First-principles data

Crystal, Space group, Method, E_form [eV atom⁻¹]
YRh3, "R-3m, No. 166", r2SCAN meta-GGA, -0.59
La2Cu3InSn4, "P-4m2, No. 115", r2SCAN meta-GGA, -0.46